{"compound": "Na₅KH₄F₂", "space_group": "Cm", "method": "r2SCAN+D3(BJ)", "calculated band gap [eV]": 4.08}
{"compound": "Ga₂InScN₄", "space_group": "P2/m", "system": "uniaxial [001] strain of +1%", "method": "optB88-vdW", "calculated band gap [eV]": 0.59}
{"compound": "Sn₂ZrS₅Se", "space_group": "P3m1", "system": "-0.8% (0001) biaxial strain", "method": "rVV10", "calculated band gap [eV]": 0.49}
{"compound": "ZnCdTl₂F₆", "space_group": "P4/mmm", "system": "at 4 GPa", "method": "B3PW91", "remark": "doubtful: the step to a band edge, which was taken from another method's bands, may not hold here", "calculated band gap [eV]": 5.27}
{"compound": "BiIrTi", "space_group": "F4̄3m", "method": "MS2", "calculated band gap [eV]": 0.84}
{"compound": "wolframite-type TaScO₄", "system": "-0.75% (010) biaxial strain", "method": "r²SCAN", "calculated band gap [eV]": 4.70}
{"compound": "AlCuAu", "space_group": "P3m1", "system": "at the lattice parameters of AuCuZn", "method": "HSE06", "calculated band gap [eV]": 0.00}
{"compound": "LiScO₂", "space_group": "P6₃/mmc", "method": "optB88-vdW", "calculated band gap [eV]": 3.83}
{"compound": "B₂NP", "space_group": "Pmn2₁", "system": "uniaxial [010] strain of -1.5%", "method": "PBEsol", "calculated band gap [eV]": 0.30}
{"compound": "InN", "system": "uniaxial [11̄00] strain of -1.5%", "method": "HSE06", "calculated band gap [eV]": 0.66, "lab value": "unstrained InN (P63mc): band gap 0.7 eV (approximate)"}
{"compound": "BiCa₂ScO₆", "space_group": "R3", "system": "+1.12% [0001]/[112̄0] shear strain", "method": "M06-SX", "calculated band gap [eV]": 4.42}
{"compound": "BAsO₄", "space_group": "F4̄3m", "system": "at the lattice parameters of BNbO₄", "method": "HSE06", "calculated band gap [eV]": 3.50}
{"compound": "AgYNa₂I₆", "space_group": "R3", "method": "LDA", "calculated band gap [eV]": 2.89}
{"compound": "2H-WS2", "space_group": "P63/mmc", "system": "+2% biaxial strain in the (0001) plane, other dimensions held", "method": "GFN1-xTB (tight binding)", "remark": "doubtful: it relaxed to a cell whose proportions differ from the given one's by over 8%", "calculated band gap [eV]": 1.43, "lab value": "unstrained WS2 (2H, P63/mmc): band gap 1.4 eV (bulk, indirect)"}
{"compound": "PdRuSc₂", "space_group": "Fm3̄m", "method": "PBEsol", "calculated band gap [eV]": 0.00}
{"compound": "FeS", "space_group": "P6₃/mmc", "method": "HSE06", "remark": "doubtful", "calculated band gap [eV]": 1.06, "lab value": "FeS (phase not stated): band gap 0.1 eV"}